When the reaction H* + H* → H2(g) (recombinative desorption; both atoms leave one Ge atom) with both atoms from the first of two neighbouring top atoms that aren't dimerised (GeH-H and GeH-H) on H-covered Ge(001)-2×1 (2.56 nm² cell) is calculated with r²SCAN+rVV10 (remark: not checked against measurements; includes a rearrangement after desorption), the energy cost of desorbing the gaseous product from the surface is -0.11 eV.

When gaseous MoHF4⁻ (triplet, anion of: tetrafluorohydridomolybdenum) is calculated with PBE0-D3(BJ)//ωB97X-D3(BJ) (remark: the singlet is spin-contaminated, so the true gap is probably about twice this), the singlet–triplet splitting ΔEST (singlet minus triplet, no ZPE) is 0.41 eV.

When H interstitial in amorphous In-Ga-O (In:Ga = 3:1) (-1 charge state, H–Ga and H–In bond lengths 1.69 and 2.01 Å, shortest H···O distance 2.37 Å) is calculated with DFT-r2SCAN (remark: a learned potential made the glass; this method's wavenumbers just missed their lab check), the maximum harmonic vibrational wavenumber of H is 1528 cm⁻¹ and the net Bader charge of H is -0.47 e.

When the reaction Ru(Me-amd)(CO)2* → Ru(Me-amd)(CO)* + CO* on Al-terminated RuAl(100) (Me-amd: N,N'-dimethylacetamidinate) is calculated with optB88-vdW//rev-vdW-DF2 (remark: the same calculation in rev-vdW-DF2 missed its lab check; the saddle has no imaginary mode on a rigid slab; the barrier may be too low, as DFT didn't follow the whole path), the activation energy from the adsorbed reactant is 1.44 eV.

We ran harmonic transition-state theory on optB88-vdW//rev-vdW-DF2 on *CH3CH2CH2CH → *CH3CH2CH2C + *H on NbSi2(10-12) (Si-terminated) (remark: the same calculation in rev-vdW-DF2 missed its lab check on barriers) and found that its log10 k_fwd (s⁻¹) at 200 °C is 8.3, its log10 k_fwd (s⁻¹) at 300 °C is 9.1, its log10 k_fwd (s⁻¹) at 400 °C is 9.7 and its common logarithm of the rate constant of the back reaction in s⁻¹ per site, at 300 °C and unit coverages is 6.3.

We ran DFT-r2SCAN on the coincidence interface of Ru(0001) with bcc Ta(110) (domain matching at 6:5 surface unit cells, 19.5° twist, Ta carrying strains of 0.2% and -1.8%) (remark: this method missed its lab check; an idealized interface) and found that its adhesion energy is 5.22 J m-2.

We ran B3LYP-D4/C-PCM on the aqueous reaction of HF2⁻ and NH4⁺ with Si(NH2)2(OH)-NHSiH3 (a model cluster for Si3N4) that breaks the Si–N bond (3 extra explicit H2O, [preassociated etchant] = 1 M, associative mechanism) (remark: this method missed its lab check; probably overstates the barrier, as another protonated group would leave first; ωB97M-V's Si-N barriers are far below those from measured etch rates) and found that its ΔG at 25 °C from the lower to the upper of the two points defining the ωB97M-V barrier is 34.9 kJ mol⁻¹.

When reacted InMe3 (split into C2H6In (on O) and CH3 (on Si)) on amorphous SiO2 after drying, with 1.4 free OH/nm² and exposed, strained Si centers (adsorbate coverage of 0.69 per nm²) is calculated with r²SCAN on r²SCAN+rVV10 geometries (remark: one small patch, and a learned potential made the glass; the surface is metastable, as it has a lower form; other products may be lower), the change in the vacuum energy level from the adsorbate-free to the adsorbate-covered surface is -0.64 eV.

We ran HSE06 on r²SCAN geometries on an O atom (neighbours Zn at 1.89 Å (which has 3 O), In at 2.11 Å (5 O), In at 2.17 Å (5 O); 2.7 Å from the defect) at an O vacancy (charge 0; the missing O was bonded to 2 Ga and 1 Zn; nearest metals Ga at 1.4 Å, Ga at 1.6 Å, Zn at 2.2 Å, Ga at 3.3 Å and In at 3.3 Å) in amorphous InGaZnO4 of low density (5.24 g/cm³) (remark: such values missed their lab check; a learned potential made the glass) and found that its ¹⁷O NMR quadrupolar coupling parameter C_Q is 5.49 MHz and its quadrupolar asymmetry is 0.25.

We ran detailed balance with unit sticking on r²SCAN+rVV10//rev-vdW-DF2 on CH3OH adsorbed on Ru/Si-terminated CsCl-type RuSi(110) (remark: the same calculation in rev-vdW-DF2 missed its lab check on binding energies) and found that its log10(k_des/s⁻¹) at 200 °C is 9.2, its log10(k_des/s⁻¹) at 300 °C is 10.4 and its log10(k_des/s⁻¹) at 400 °C is 11.1.

When dissociative electron capture by gaseous MoFCl3 to give MoFCl2⁻ and atomic chlorine is calculated with PBE0-D3(BJ)//ωB97X-D3(BJ) (remark: not checked against measurements), the thermodynamic threshold energy at 0 K is 1.34 eV.

We ran r²SCAN+rVV10 on W3 cluster adsorbed on monolayer WSe2 (lowest-energy structure found, unreacted with the surface) (remark: this method missed its lab check) and found that its E_f/atom, referenced to the bulk metal is 4.81 eV and its Eb/n relative to isolated gas-phase atoms (positive = bound) is 3.54 eV.

When Ni in place of one Cu atom 1.2 Å below the Cu(110) surface is calculated with BEEF-vdW on rescaled rev-vdW-DF2 geometries (remark: the same calculation in rev-vdW-DF2 missed its lab check on pure metals), the substitutional formation energy referenced to ferromagnetic solid Ni and to solid Cu is 0.04 eV and the energy change on moving the impurity to this site from an equivalent site 3.7 Å below the surface is 0.08 eV.

We ran harmonic transition-state theory on rev-vdW-DF2 on the reaction Mo(NH)F4* → MoNF4* + H* on Mo/N-terminated β-Mo2N(001) (remark: this method missed its lab check on barriers) and found that its log10 k_fwd (s⁻¹) at 200 °C is 0.7, its log10 k_fwd (s⁻¹) at 300 °C is 3.0, its log10 k_fwd (s⁻¹) at 400 °C is 4.6 and its common logarithm of the rate constant of the back reaction in s⁻¹ per site, at 300 °C and unit coverages is 2.8.

When boron at the antimony position in zinc-blende gallium antimonide (No. 216) (-2 charge state, excluding phonon scattering by free carriers) is calculated with PBEsol (partly with r²SCAN force constants) + T-matrix and Boltzmann transport (remark: the same calculation in r2SCAN missed its lab check on dopants that give free carriers; the defect's scattering is probably a little low; the host's gap nearly or wholly closes in this functional), the lattice heat conductivity for 1 × 10¹⁷ defects per cubic centimetre at room temperature is 29.9 W/(m·K), the lattice component of the thermal conductivity at room temperature with 1 × 10¹⁸ defects per cm³ is 29.7 W/(m·K), the phonon thermal conductivity at room temperature and a defect density of 1 × 10¹⁹ cm⁻³ is 27.8 W/(m·K), the lattice contribution to the thermal conductivity at room temperature with 1 × 10²⁰ defects per cm³ is 18.8 W/(m·K) and the 300 K lattice thermal conductivity at a defect density of 1E21 cm-3 is 7.95 W/(m·K).

We ran non-spin-polarized r²SCAN+rVV10//rev-vdW-DF2 in VASP on the Al(CH3)F2* → Al(CH3)F* + F* reaction on IrAl(110) (remark: the same calculation in rev-vdW-DF2 missed its lab check; these minima needn't be the lowest) and found that its intrinsic forward barrier from the minimum immediately before the transition state is 0.793 eV and its activation energy for the back reaction from the local minimum just after the saddle point is 0.030 eV.

We ran RPBE//PBE0-D3(BJ) on the gas-phase reaction EtCpH → cyclo[C(CHCH3)CHCHCHCH] + H2 (EtCpH: 1-ethylcyclopentadiene) (remark: not checked against measurements) and found that its enthalpy of reaction at 298 K is 78.3 kJ mol⁻¹.

When the reaction [CHO2]* + Mo(CO)6 → [CHO2]Mo(CO)5* + CO at a full inhibitor layer of HCOOH (bound by HCOOH → CHO2* + ½ H2; 7.2 per nm²) on bare Mo(110) (1.54 nm² cell, gas at 10 Pa) is calculated with transition-state theory on optB88-vdW//r²SCAN+rVV10 (remark: not checked against measurements; with estimated vibrations), the Arrhenius activation energy of the reaction from the adsorbed state at 250 °C is 1.47 eV, the log10 of the rate constant from the adsorbed state in s⁻¹ at 250 °C is -5.2, the decadic logarithm of the reverse reaction rate constant, k in s⁻¹, at 250 °C is 7.9 and the log10 of the reaction probability at 250 °C is -18.0.

When single Cu atom on freestanding 1H-MoS2 monolayer with two adjacent S column vacancies (four S atoms missing) (at the highest point of the minimum-energy path through the sheet) is calculated with r²SCAN+rVV10, the sheet deformation energy is 1.17 eV.

We ran ωB97M-V/SMD//B3LYP-D4 on HF-induced Ga–O cleavage of Ga(OH)2(H2O)–OIn(OH)2(H2O) in the aqueous phase (cluster representing an oxide of In, Ga, Zn or Sn, such as IGZO or ITO) (microsolvated by 3 extra waters, 1 mol/L etchant, metal binds the entering ligand first) (remark: this method missed its lab check; the change with temperature is unreliable; the metal has fewer neighbors than in many solids, so may react far more easily than its film; the metal may hold too few waters; ωB97M-V's barriers on metals are below measured ones; forms with a further bridge, which can be much lower, were left out) and found that its Gibbs free energy barrier at 80 °C (largest rise from the reactants or any preceding minimum) is 27.3 kJ mol⁻¹ and its log10(k_Eyring/s⁻¹) per bond at 80 °C with 1 mol/L etchant is 8.8.

We ran CCSD(T)//ωB97X-D3(BJ) on the gas-phase dissociative electron attachment e⁻ + Si(vinyl)Cl2 → Si(vinyl)Cl⁻ + Cl (remark: not checked against measurements) and found that its thermodynamic threshold energy at 0 K is 2.07 eV.

When vanadium at the zirconium position in polar orthorhombic zirconia is calculated with DFT-HSE06, the shortest V–O bond length, q = -2 is 2.10 Å and the distance of the V atom from the lattice site, charge -2 is 0.27 Å.

We ran transition-state theory on HSE06-D3(BJ)//r²SCAN+rVV10 on the reaction O-H* + HfCp2Cl2 → O-Hf(C5H5)Cl2* + CpH (HfCp2Cl2 = dichlorobis(cyclopentadienyl)hafnium) on amorphous MoO3 with 4.1 OH per nm² (a model of molybdenum's native oxide) (1.46 nm² cell, gas at 10 Pa) (remark: r2SCAN+rVV10 missed its lab check on sticking probabilities; an upper limit; from a constrained structure, not a true saddle; includes a surface proton's move; one patch of a glass that a learned potential made; with estimated vibrations) and found that its log10 of the site-normalized net reaction rate in s⁻¹ at 150 °C, with competing channels neglected is -8.1, its log10 of the site-normalized net reaction rate in s⁻¹ at 250 °C, with competing channels neglected is -6.8, its log10 of the site-normalized net reaction rate in s⁻¹ at 350 °C, with competing channels neglected is -6.0 and its log10 of the site-normalized net reaction rate in s⁻¹ at 450 °C, with competing channels neglected is -5.3.

We ran r²SCAN+rVV10 on SiHCl3 adsorbed on bare W(110) (coverage 0.88 per nm², intact) (remark: at best metastable, as a reacted form is lower in r2SCAN+rVV10) and found that its Q_Bader(adsorbate), net is -0.10 e and its work function change upon adsorption is -1.14 eV.

We ran DFT-r2SCAN on Cd1 Zr1 (No. 129) (relaxed using the r2SCAN functional) and found that its Fermi velocity averaged over the Fermi surface is 5.71 ×10⁵ m/s.

We ran r²SCAN + T-matrix and Boltzmann transport on a gold interstitial defect in 3C-silicon carbide (charge state +1, free-carrier scattering neglected, defect concentration 1 × 10²⁰ cm⁻³) (remark: this method missed its lab check on dopants that give free carriers; the defect's scattering is probably a little low) and found that its suppression of the phonon thermal conductivity at room temperature is 74 % and its defect contribution to the thermal resistivity at room temperature is 5.7 m K/kW.

We ran B2GP-PLYP-D3(BJ)//ωB97X-D3(BJ) on the gas-phase DI process e⁻ + PH2(NCO) → 2e⁻ + PH2⁺ + NCO (remark: not checked against measurements) and found that its thermodynamic threshold energy at 0 K is 13.42 eV.

When Ni(111) with adsorbed BOC(CH3)(CHC(CH3)(O)) is calculated with optB88-vdW//rev-vdW-DF2 (remark: the same calculation in rev-vdW-DF2 missed its lab check; some starts fell apart, so it may be short-lived), the E_f (vs. BH3(g), H2O(g), CH4(g), H2(g)) is 2.54 eV.

When gaseous CH3OO (name: methylperoxyl radical) is calculated with CCSD(T)//ωB97X-D3(BJ) (remark: not checked against measurements), the IP_vert is 10.60 eV, the electron affinity (vertical) is 0.57 eV and the negative-ion vertical detachment energy is 1.43 eV.

We ran B2GP-PLYP-D3(BJ)//ωB97X-D3(BJ) on the reaction RuOBr2(g) + e⁻ → RuOBr⁺(g) + Br(g) + 2e⁻ (remark: not checked against measurements; a ground state's spin is unsure) and found that its thermodynamic threshold energy at 0 K is 12.01 eV.

When B2 ScCd (No. 221) (relaxed using the r2SCAN functional) is calculated with LAK, the ballistic conductance per unit area across the (001) plane is 0.560 ×10¹⁵ S/m², the ballistic conductance per unit area across the (110) plane is 0.645 ×10¹⁵ S/m² and the ballistic conductance per unit area across the (111) plane is 0.672 ×10¹⁵ S/m².

We ran DFT-r2SCAN on a Zn atom (bonded to 4 O; 2.28 Å from the defect) at interstitial H (charge -1; as a hydroxyl; nearest metals Zn at 2.3 Å, Ga at 2.5 Å, Ga at 2.5 Å, Zn at 2.6 Å and Zn at 2.8 Å) in amorphous In-Ga-Zn oxide (In:Ga:Zn = 2:1:2) (remark: not checked against measurements; a learned potential made the glass; metals trap two of the electrons, and in HSE06 such forms are almost never as stable as charge +1; without the cell's charged background, about 0.2 eV higher per unit of positive charge; with the core hole its sign may differ) and found that its initial-state ΔBE(Zn 1s) vs. the Zn mean in the defect-free film is -0.02 eV and its Zn 1s binding energy shift without final-state effects, relative to the same atom in the absence of the defect is -0.05 eV.